DFT results

GGA-PBEsol run on Ge2SSe, sheet finished: E_vac − E_VBM = 4.37 eV
GGA-PBEsol run on GeSi2 (11-20) (space group P3m1), 3.9 Å slab, dangling bonds saturated with H finished: calculated band gap = 2.05 eV
HSE run on TaMo2ReS8 (space group Pmm2) finished: calculated largest gap near EF = 1.114 eV, calculated E_gap (HOMO-LUMO) = 1.114 eV
optB88-vdW run on NbWS3Se (space group P3m1), V_S^{0} (site 3 of 3), vs. pure elements, 24 atoms/cell (remark: doubtful: it includes the strain energy of another functional's geometry) finished: energy of formation = 3.77 eV
GGA-PBEsol run on PdSeS (100) (space group Pca2_1), 8.5 Å thick finished: electron affinity (EA) = 5.07 eV
LDA run on HfZrS4 (space group C2/m), 2D sheet, 1-layer finished: electron affinity (EA) = 5.56 eV
HSE06@PBE run on BiPO4 (001) (space group Cmcm), 7.2 Å thick finished: calculated lowest direct band-gap energy E_dir = 5.581 eV
PW91 run on Cd5S3SeTe (space group R3m), As_Te, substituted fraction x = 1/4 (remark: doubtful: the moment doesn't fit the electron count, so bands are partly filled on this k-mesh) finished: total magnetization of the cell = 0.556 Bohr magnetons, maximum atom-resolved spin moment = 0.207 Bohr magnetons
PBE+D3 run on MgSn3O4 (space group Cm), 2D sheet, 2L (remark: doubtful) finished: vacuum work function = 2.90 eV
RPBE run on delta′-NbN (space group P63/mmc), neutral Nb vacancy, 36-atom cell, N-rich (remark: doubtful: it includes the strain energy of another functional's geometry) finished: energy of formation = -0.63 eV
HSE06@PBE run on SnSO4 (space group Pnma), 2D sheet, 2L finished: electron affinity (EA) = 3.81 eV
GGA-PBEsol run on rock-salt LuS (001), 13.3 Å thick finished: calculated band gap = 0.00 eV
GGA-PBEsol run on Ga2AlAs3 (11-20) (space group P3m1), 4.0 Å thick finished: electron affinity (EA) = 3.75 eV
MS2 run on AlGaMgO4 (11-20) (space group R3m), 6.3 Å thick finished: calculated band gap = 2.88 eV
GGA-PBE run on cubic BaCl2 (111), 12.8 Å thick finished: E_vac − E_VBM = 7.10 eV
MACE-MPA-0 (machine-learned potential) run on Zn4SeTe3 (space group P-4m2), neutral Se vacancy, 32-atom cell, from the pure elements finished: energy of formation = 3.12 eV
PBE+D4 run on zinc-blende GaP (space group F-43m), (110) surface, 5.8 Å film finished: surface energy per unit area = 1.14 J m⁻² [expt.: surface energy 1.9 J/m² (zinc-blende, (110) face)]
GGA-PBEsol run on zinc-blende InBi (110), 11.9 Å thick finished: nearest-neighbor distance averaged over all atoms = 2.897 Å, film thickness t from the outermost nuclear positions = 10.07 Å, shortest interatomic distance d_min = 2.878 Å
GGA-PBE run on NiCuZn2 (space group Pmmm), Fe substituting for Ni, under -2.4% of biaxial strain in the (010) plane ({001} on the underlying tetragonal axes), 1 in 8 finished: electronic DOS in a window of about ±0.4 eV centered on the Fermi energy = 0.413 states/eV per atom, degree of spin polarisation around EF = -8.45 %, total magnetization of the cell = 2.001 Bohr magnetons, maximum atom-resolved spin moment = 2.238 Bohr magnetons
GGA-PBEsol run on GaAlS3 (space group R3c) finished: harmonic average of the effective mass of holes over crystal directions = 0.600 m_0, arithmetic mean of the Voigt and Reuss shear moduli = 44.87 GPa, polycrystalline Young's modulus (Hill) = 117.0 GPa, second-order elastic constant C11 = 170.8 GPa, second-order elastic constant C12 = 77.11 GPa, second-order elastic constant C13 = 56.46 GPa
PBE+D3(BJ) run on HfSn2Se6 (space group C2/m), sheet, 2 layers (remark: doubtful: the gap is so narrow that the bands may be inverted) finished: harmonic average of the effective mass of holes over crystal directions = 0.268 m_0
LDA run on HfWO4 (space group Cmmm) finished: electronic DOS in a window of about ±0.2 eV centered on the Fermi energy = 0.738 states/eV per atom
PET-MAD-S 1.6 (machine-learned potential) run on Pd3Zn (space group P63/mmc), (0001) surface, 9.0 Å film finished: surface energy per unit area = 1.42 J m⁻²
r²SCAN run on TiNbO4 (space group Cm) finished: formation energy per atom = -3.05 eV atom⁻¹